DFT results

PBE gives the (11-20) rhombohedral elemental bismuth surface (R-3m, no. 166) (13.7 Å thick film) an average DOS within approximately ±0.2 eV of the Fermi level of 0.315 states/eV per atom.

PBE gives the (0001) ilmenite-type zinc tin trioxide surface (4.8 Å thick film) a specific surface energy of 0.32 J/m².

PBE predicts that an Al substitutional on Ge (Al(Ge)) (site 2 of 2) in ZrHfGe2O8 (I-4, no. 82) (1 in every 4 substituted) has a net μ_spin per cell of 1 μB and a largest single-site spin moment (m_max) of 0.106 μB.

PBEsol predicts that neutral Cu in an interstitial position (Cu(i)) in ZrHf4Se9Te (P3m1, no. 156) (supercell size: 45 atoms, reference: pure elements) (remark: doubtful: it includes the strain energy of another functional's geometry) has a defect formation enthalpy ΔHf of 0.55 eV.

SCAN gives the (001) GaCsS2-mC16 surface (13.8 Å thick film) (remark: doubtful: it includes the strain energy of another functional's geometry) a specific surface energy of 0.43 J/m².

PBE predicts that the (110) facet of copper (Cu) (7.6 Å thick film) (remark: doubtful: it includes the strain energy of another functional's geometry) has a specific surface energy of 1.54 J/m². Experiment gives Cu (Fm-3m) a mean surface energy of 1.67 J/m² (solid-vapour, used for boundary data at 1065 C).

PBEsol gives an atomically thin sheet of SnHfS2Se2 (remark: doubtful) an average DOS within approximately ±0.4 eV of the Fermi level of 0.157 states/eV per atom.

PBEsol gives an Au substitutional on Ge (Au(Ge)) in a sheet of GeBiSbTe4 (1 in every 4 substituted) (remark: doubtful) an electron work function of 5.16 eV.

PBE predicts that the (100) LiCsBr2 surface (P4/nmm, no. 129) (13.1 Å thick film) has an average nearest-neighbour interatomic distance of 2.815 angstrom, a film thickness t from the outermost nuclear positions of 10.72 angstrom and a separation of the closest pair of atoms of 2.443 angstrom.

r²SCAN gives a S substitutional on N (S(N)) in rock salt zirconium(III) nitride (Fm-3m, no. 225) (1 in every 16 substituted) an a-axis length of 4.635 angstrom, an average bond length at the dopant site (6 nearest neighbors) of 2.495 angstrom and a change in average atomic volume of 3.096 %.

PBEsol predicts that the (110) Ti2ZrN2O surface (I4mm, no. 107) (4.4 Å thick film) has a specific surface energy of 1.28 J/m².

PBEsol gives a film with its surfaces parallel to the (001) planes of palladium (Pd) (~10 Å thick, outermost Pd replaced by Au) an average DOS within approximately ±0.2 eV of the Fermi level of 1.292 states/eV per atom.

PBEsol predicts that Pd2Ni2GeSi3 (Pm, no. 6) has a formation energy per atom of -0.52 eV/atom.

PBE gives the (001) K2NiF4-type RuBa2O4 surface (I4/mmm, no. 139) (13.3 Å thick film) an electron work function of 1.85 eV.

PBEsol predicts that a Cu substitutional on Zn (Cu(Zn)) in ZnCdMgO3 (P3m1, no. 156) (1 in every 4 substituted) has an a-axis length of 3.121 angstrom, a c lattice constant of 7.699 angstrom, an average bond length at the dopant site (6 nearest neighbors) of 2.159 angstrom and a change in average atomic volume of 0.001 %.

r²SCAN predicts that a neutral In vacancy (V(In)) in In2AsP (P-4m2, no. 115) (supercell size: 32 atoms, reference: pure elements) (remark: doubtful: it includes the strain energy of another functional's geometry) has a defect formation enthalpy ΔHf of 4.34 eV.